Calculated properties

| Formula | Case | Functional | Remark | U_eff (q = 0) [eV] |
|---|---|---|---|---|
| H_i close to the Si(001)–SiO₂ boundary | depth of 0.4 Å in amorphous SiO₂ from interface 1, 1 O neighbor(s) in charge state +1, 1 Si neighbor(s) in charge state -1 | HISS | one site in one model; its rebonding leaves an atom further out short of a bond; the same calculation in HSE06 missed its lab check | -0.09 |